Task: estimate the HSE result for a Se atom occupying an O lattice site in monoclinic hafnium oxide (charge -1, spin 1/2, on the O site with 3 Hf at a mean 2.08 Å, about C1 symmetry, nucleus: Hf with 7 O at 2.05 to 2.24 Å, 3.48 Å from the atom with the most spin) (remark: hardly checked against measurements for such a metal; the orbital term is left out, and may be large; the isotropic part lacks core polarization).
Answer: principal ¹⁷⁷Hf hyperfine value (smallest in size) 7.39 MHz, principal ¹⁷⁷Hf hyperfine value (middle in size) 8.20 MHz and principal ¹⁷⁷Hf hyperfine value (largest in size) 8.56 MHz